Calculated properties

PET-OMat-S (machine-learned potential) predicts that Ir₃Co₅Ti₈ (space group I4/mmm) (remark: doubtful: the cell and its end members may not have kept one structure) has a ΔH_mix relative to TiIr (P4/mmm) and TiCo (P4/mmm) of -9.336 meV atom⁻¹.